Computed values

## BaRh2Sn in R-3m
r2SCAN+D3(BJ)-ATM results
formation energy: -0.49 eV/atom

## NbAg3Au in Cm
r²SCAN results
formation energy: 0.20 eV/atom

## HgGa4P4Te in R3m
GGA-PBEsol results
formation energy: -0.27 eV/atom

## Ta2P3 in P-6m2
r²SCAN results
formation energy: -0.72 eV/atom

## ordered NaIn0.5Ga0.5S2 in I-42m
HSE results
formation energy: -1.01 eV/atom

## Ru2B3 in P63/mmc
SCAN+rVV10 results
formation energy: -0.35 eV/atom

## Mg5GaSn in P4/mmm
DFT-LDA results
formation energy: -0.09 eV/atom

## ordered Si0.125Ge0.875 in I-42m
HSE results
formation energy: 0.01 eV/atom

## HfMoN2 in P-6
DFT-LDA results
remark: doubtful: it includes the strain energy of another functional's geometry
formation energy: -1.43 eV/atom

## B2NP in P-4m2
r2SCAN+D3(BJ) results
remark: doubtful: it includes the strain energy of another functional's geometry
formation energy: -0.44 eV/atom

## MgCd4Se5 in I-4m2
r²SCAN results
formation energy: -0.90 eV/atom

## AgCu2InS4 in I-42m
HSE results
remark: doubtful: it includes the strain energy of another functional's geometry
formation energy: -0.27 eV/atom

## Li2BiSbS4 in P2/m
GGA-PBEsol results
formation energy: -0.75 eV/atom

## MgGa2 in P-62m
r2SCAN+SOC results
formation energy: 0.01 eV/atom
experimental value: MgGa2 (phase not stated): formation enthalpy -27.72 kJ/mol (derived from measured fusion and liquid mixing enthalpies, fusion and mixing calorimetry)

## RuNi in P-3m1
MS-B86bl results
formation energy: 0.13 eV/atom

## Rh2SbAsSe2 in P21
GGA-PBEsol results
formation energy: -0.58 eV/atom

## Sc2BAlN4 in P3m1
HSE results
formation energy: -1.14 eV/atom

## B2In2PAs3 in Cm
HSE results
formation energy: 0.14 eV/atom

## LiCuGa2Se4 in I-42m
DFT-LDA results
formation energy: -0.66 eV/atom

## Ru2InSn in P4/mmm
r²SCAN results
formation energy: -0.07 eV/atom

## CaMo2O4 in I41/amd
r²SCAN results
formation energy: -2.20 eV/atom

## Zr4N3 in I4/mmm
HSE results
remark: doubtful: it includes the strain energy of another functional's geometry
formation energy: -1.61 eV/atom

## Cs2AuF in R-3m
vdW-DF2 results
formation energy: -1.85 eV/atom

## LiYSe2 in I41/amd
GGA-PBEsol results
formation energy: -1.71 eV/atom

## Ga3Al3P4Sb2 in Pmm2
AM05 results
remark: doubtful: it includes the strain energy of another functional's geometry
formation energy: -0.31 eV/atom

## MgHfCoGa in F-43m
r²SCAN results
remark: doubtful: a missing or small moment may come from starting with too little spin, or none
formation energy: -0.16 eV/atom

## CsKNa2Te2 in P-3m1
vdW-DF results
formation energy: -1.19 eV/atom

## BaRuIrAs2 in I-4m2
OFR2 results
formation energy: -0.75 eV/atom

## TiRu2In in Fm-3m
TM results
formation energy: -0.40 eV/atom

## AlPTeSe3 in P1
OFR2 results
formation energy: -0.31 eV/atom

## ordered Hg0.5Zn0.5S0.25Te0.5Se0.25 in Pm
r2SCAN+SOC results
formation energy: -0.44 eV/atom

## YRhAuIn in Pmmm
GGA-PBEsol results
formation energy: -0.58 eV/atom